Simulation summary

1. Co1 Ni1 O3 (R-3, #148): HSE net magnetic moment 0.20 μB/atom
2. Hg3 Mg1 S4 (Amm2, #38), +2.4% shear strain between [001] and [010]: HSE12 calculated smallest direct gap 1.454 eV